Simulation summary

Formula & Space group & System & Theory & Remark & Result \\
\hline
the reaction SiH3Cl* → SiH3* + Cl* on Si-terminated CoSi2(111) precovered with 2.7 Me-amd per nm² & - & 1.49 nm² cell, Me-amd: N,N'-dimethylacetamidinate & RPBE//rev-vdW-DF2 & the layer has a lower arrangement that the search missed; the saddle is mainly another motion than the bond's breaking; the reactant is unbound in this method, so this means little & activation energy from the adsorbed reactant 1.27 eV \\
dissociation of adsorbed Si$_{2}$Cl$_{6}$ into 2 SiCl$_{3}$* on the Si-terminated (111) surface of C54-TiSi$_{2}$ precovered with 3.7 N(CH$_{3}$)$_{2}$ nm⁻² & - & 1.36 nm² surface supercell & RPBE//rev-vdW-DF2 & only an estimate, as no saddle converged; the reactant is unbound in this method, so this means little & activation energy from the adsorbed reactant 2.36 eV \\
La$_{2}$O$_{3}$(0001) (hexagonal, hydroxylated, 10.0 OH/nm²) & - & surface O atom (bonded to 2 H and 2 La; donating 2 H bonds to O; 0.3 Å above the adsorbate-free surface's top heavy atom) beside reacted HBr (split into Br (on La) and H (on O)), adsorbed at a surface density of 0.83 × 10¹⁴ per cm² & r²SCAN on r²SCAN+rVV10 geometries & one of several forms of this termination; the surface is metastable, as it has a lower form; other products may be lower & ground-state Bader charge of O -1.37 e \\
hafnium(IV) silicate & I4$_{1}$/amd, No. 141 & Si–Si defect pair (Si$_{Hf}$–Si$_{Hf}$), global-minimum configuration found for each charge state & HSE06 & the supercell may bias an open shell's anisotropy; not checked against measurements & thermodynamic transition level ε(+1/0) relative to the valence band maximum at a hydrostatic volumetric strain of -1.5% 0.558 eV; thermodynamic transition level ε(+1/0) relative to the valence band maximum at a hydrostatic volumetric strain of +1.5% 1.447 eV; thermodynamic transition level ε(+1/0) relative to the valence band maximum under +2% biaxial strain in the (001) plane 1.264 eV; thermodynamic transition level (+1/0) relative to the valence band maximum, uniaxial stress along [100] giving -1% strain, energetically preferred orientation 0.742 eV; thermodynamic transition level (+1/0) relative to the valence band maximum, uniaxial stress along [100] giving +1% strain, energetically preferred orientation 0.936 eV \\
wurtzite zinc monoxide & P6$_{3}$mc, No. 186 & Ag–N defect pair (Ag$_{Zn}$–N$_{O}$), charge +2, spin 1, about Cs symmetry, nucleus: N with 1 O at 1.26 Å, 1 Zn at 2.05 Å and 1 Ag at 2.13 Å, part of the defect and with the most spin & HSE06 & - & isotropic hyperfine parameter A$_{iso}$ of ¹⁴N 20.2 MHz; dipolar hyperfine coupling T of ¹⁴N (A∥ = A$_{iso}$ + 2T) -16.6 MHz; ¹⁴N quadrupole coupling constant e²qQ/h 2.02 MHz; quadrupole asymmetry parameter 0.61; spin-up minus spin-down electron count in the atom's Voronoi cell 1.132 electrons; s-orbital spin population in the atom's PAW sphere 0.028 electrons \\
wurtzite GaN & P63mc & O on N's site next to a vacancy of N, net spin 1 μB at charge +1 and 0 μB at charge 0 & r2SCAN & this method missed its lab check & (1+/0) donor level above the valence band 1.97 eV; (1+/0) donor level below the conduction band 0.39 eV \\
fully strained Si$_{0.5}$Ge$_{0.5}$ epilayer on (001)-oriented silicon & - & Ge atom (bonded to 2 Si at 2.38 Å and 2 Ge at 2.42 to 2.44 Å; 4.4 Å from the defect's centre; 0.7 Å into the Si0.5Ge0.5 from the interface) at interstitial H (charge -1; 0.5 Å into the Si from the interface) in a stack & r²SCAN ΔSCF on HSE06 geometries & atoms' shifts narrowly missed their lab check; one small model of the interface & Ge 2p binding energy minus its average over interior sites of the Si$_{0.5}$Ge$_{0.5}$ without the defect -0.20 eV \\
F-Si(110) surface with each top Si atom singly terminated & - & etch step F2(g) → F (on the site's own Si and its neighbour Si) + F (on the site's own Si), with the surface's Si-Si (the named bond) parted (the first reaction of F2 near the Si-Si chain bond of (*Si)(*SiF)SiF2; once the site has reacted with 1 F2), 1.25 nm² supercell & HSE06-D3(BJ)//r²SCAN+rVV10 with a ωB97M-V cluster correction & not checked against measurements & energy change on adsorption of the intact reactant (negative if bound) -0.11 eV; ΔE (separated reactants → product) -7.33 eV \\
In-Ga-Zn oxide (amorphous, 5:1:6 metal atomic ratio) & - & In atom (bonded to 4 O at 2.03 to 2.10 Å), pristine structure from quench run 5 & r2SCAN & such values missed their lab check, which had only other elements; a learned potential made the glass & nuclear quadrupole interaction constant C_Q(¹¹⁵In) -180 MHz; η (EFG) 0.72 \\
a-In-Ga-O (cation ratio In:Ga = 3:1) & - & In atom (bonded to 6 O and 1 H; to 6 O without the defect; 2.37 Å from the defect) at interstitial H (charge -1; as H on metal; nearest metals Ga at 1.6 Å, In at 2.4 Å, In at 3.1 Å, In at 3.3 Å and Ga at 3.6 Å) & r2SCAN & not checked against measurements; a learned potential made the glass; usually not the lowest form at this charge; includes a lasting rearrangement of the glass; without the cell's charged background, about 0.2 eV higher per unit of positive charge; with the core hole its sign may differ & ΔE$_{B}$(In 1s, initial state) with respect to the pristine-film In average 0.14 eV; initial-state ΔBE(In 1s) vs. the same atom without the defect 0.62 eV \\
molybdenum hemicarbide & Pbcn, No. 60 & ζ-Fe$_{2}$N type, a < c < b, tensile σ along [001] only, all other stress components zero & r2SCAN & - & strain perpendicular to both the pulling direction and [100] at 1% axial extension -0.2 %; strain perpendicular to both the pulling direction and [100] at 2.5% axial extension -0.4 %; strain perpendicular to both the pulling direction and [100] at 5% axial extension -0.9 %; strain perpendicular to both the pulling direction and [100] at 7.5% axial extension -1.4 %; strain perpendicular to both the pulling direction and [100] at 10% axial extension -2.0 %; strain perpendicular to both the pulling direction and [100] at 12.5% axial extension -2.6 % \\
the aqueous cleavage of the Al-Sb bond of AlCl2(H2O)-SbH2 (a cluster model of AlSb) by HF & - & 3 further explicit waters, etchant at 1 mol/L, a path on which the metal first binds the new group & B3LYP-D4/C-PCM & this method missed its lab check; the metal has fewer neighbors than in many solids, so may react far more easily than its film; the metal may hold too few waters; ωB97M-V's barriers on metals are below measured ones & Gibbs free energy rise ΔG (25 °C, between the two barrier-defining points of ωB97M-V) 65.5 kJ mol⁻¹ \\
bare MgO(100) & - & ordered monolayer of the thiol C8H18S (R-SH → RS* + H*, R = octyl, H* on a surface anion) & optB88-vdW on rev-vdW-DF2 geometries & this kind of calculation missed its lab check; at one density or more, protons moved, so the layer isn't quite the equation's product & packing density with the lowest energy per molecule among 3.25, 3.79 and 4.55 4.55 molecules/nm² \\
clean GaAs (110) & - & reaction In(CH3)3(g) → In(CH3)2* + CH3* (dissociative adsorption; In(CH3)2 goes to the As atom and CH3 to the Ga atom) at two bonded surface atoms (bare Ga and bare As), surface cell area 1.35 nm² & r²SCAN+rVV10 & not checked against measurements & energy of adsorption before reaction, with negative values for bound states -1.16 eV; reaction energy ΔE, separated reactants → product -1.81 eV \\
a-In-Ga-O (cation ratio In:Ga = 1:2) & - & O atom (neighbours Ga at 1.96 Å (which has 6 O), Ga at 1.98 Å (5 O), In at 2.18 Å (6 O), In at 2.26 Å (5 O)), undefected host, quenched structure no. 1, broadening width 1 eV, energies corrected to reproduce the experimental peak in ZnO & r²SCAN with half a core hole & such values missed their lab check; a learned potential made the glass & oxygen K-edge photoabsorption onset (defined by σ reaching 0.25 Mb) 532.33 eV; centroid energy of the O K-edge absorption spectrum between 528 and 548 eV 539.14 eV; photon energy of the 1st of 3 absorption maxima at the oxygen K edge 533.8 eV; energy position of oxygen K-edge XANES peak 2 of 3 536.3 eV; position of the 3rd of 3 oxygen K-edge X-ray absorption peaks 540.4 eV \\
amorphous Ga-Zn oxide (Ga:Zn = 2:1) & - & O atom (bonded to 2 Ga and 1 Zn; 2.88 Å from the defect) at an O vacancy holding two H (charge 0; as two H on metals; the missing O was bonded to 2 Ga and 1 Zn; nearest metals Ga at 1.7 Å, Ga at 1.9 Å, Zn at 2.0 Å, Zn at 3.0 Å and Ga at 3.1 Å) & r2SCAN & not checked against measurements; a learned potential made the glass; with the core hole its sign may differ & ΔE$_{B}$(O 1s, initial state) with respect to the pristine-film O average 0.12 eV; initial-state ΔBE(O 1s) vs. the same atom without the defect 0.09 eV \\
cubic Y2O3 & Ia-3 & interstitial Pd, in the lowest form on its migration path & PBEsol & not checked against measurements & relaxation volume for q = +2, E$_{F}$ at the VBM 10.0 Å³; relaxation volume for q = +2, E$_{F}$ at the CBM 18.2 Å³ \\
gaseous SnHEt & - & name: ethylhydridotin & binary-encounter-Bethe (BEB) theory on Hartree-Fock orbitals with an ωB97M-V threshold & this method missed its lab check & σ$_{max}$ (total electron-impact ionization) 10.8 Å² \\
β-ZrF$_{4}$(100) bearing one additional ZrF$_{4}$ unit & - & added Zr atom (originally bonded to 6 F) carrying 4 CF3COO (the surface has 4 F fewer), surface unit cell of 1.54 nm² & r²SCAN+rVV10 & a state may be metastable & Bader partial charge on the zirconium atom 2.83 e; total ligand charge by Bader partitioning -2.69 e; Zr atom outward displacement 0.24 Å; minimum bond length of the Zr atom to the surface 2.06 Å; number of surface bonds retained by the Zr atom 3 \\
In diffusion along the Σ7 (21-30)[0001] symmetric tilt grain boundary in hcp Ru & - & - & r2SCAN & this method missed its lab check & ΔE$_{seg}$ (reference: most stable solute site in bulk Ru, negative = segregation favored) -1.81 eV \\
freestanding (101)-oriented tetragonal Hf$_{0.5}$Zr$_{0.5}$O$_{2}$ (P42/nmc) thin film with a thickness of 8 cation layers & - & 3.6 × 3.6 × 5.2 Å cell setting, Hf/Zr ordered in alternate layers, 4 O removed per 45 Å² of each surface and 2 F added per atom removed & r²SCAN+rVV10 & not checked against measurements; it may have no barrier to the lower form; only metastable & cation interlayer relaxation Δd_7,8 vs. bulk (counted from the higher-E$_{vac}$ surface) 4.8 % \\
amorphous In-Ga-Zn oxide (In:Ga:Zn = 2:3:1) & - & Ga atom (bonded to 4 O; 3.80 Å from the defect) at an O vacancy with one H 3.9 Å away (charge -1; as H on metal; the missing O was bonded to 1 In, 2 Ga and 1 Zn; the metals nearest to the vacant site are Zn at 1.5 Å, Ga at 1.8 Å, Ga at 2.1 Å, Zn at 2.6 Å and In at 3.6 Å) & HSE06 on r²SCAN geometries & such values missed their lab check; a learned potential made the glass; metals trap two of the electrons, and in HSE06 such forms are almost never as stable as charge +1 & C_Q(⁷¹Ga) 17.7 MHz \\
a-Ga-Zn-O (cation ratio Ga:Zn = 1:2) & - & Ga atom (with a share of the trapped electrons; neighbours O at 1.88, 1.94, 1.96 and 2.11 Å; nearest metal Ga at 2.56 Å; 1.87 Å from the defect) at an O vacancy holding one H (charge -1; as H on metal; the missing O was bonded to 3 Ga; nearest metals Ga at 1.5 Å, Ga at 1.9 Å, Ga at 2.0 Å, Zn at 2.5 Å and Zn at 3.4 Å) & HSE06 ΔSCF on r²SCAN geometries & not checked against measurements; a learned potential made the glass; it may ionize in a larger cell; metals trap two of the electrons, and in HSE06 such forms are almost never as stable as charge +1; without the cell's charged background, about 0.2 eV higher per unit of positive charge & Ga 2p core-level binding energy shift relative to the Ga average in the defect-free film -0.98 eV \\
monoclinic zirconium oxide & P2$_{1}$/c, No. 14 & Si–Ti defect pair (Si$_{Zr}$–Ti$_{Zr}$), charge -1, spin 1/2, about C1 symmetry, nucleus: Ti with 7 O at 2.01 to 2.37 Å and 1 Si at 2.84 Å, part of the defect and with the most spin & HSE06 & transition-metal guests' couplings missed their lab check; much of the isotropic part may be the PAW potential's error; the orbital term is left out, and may be large & ⁴⁷Ti hyperfine matrix eigenvalue with the smallest absolute value 16.8 MHz; ⁴⁷Ti hyperfine matrix eigenvalue with the second-largest absolute value 40.2 MHz; ⁴⁷Ti hyperfine matrix eigenvalue with the largest absolute value 78.7 MHz; core-polarization contribution to the ⁴⁷Ti isotropic hyperfine coupling 61.2 MHz \\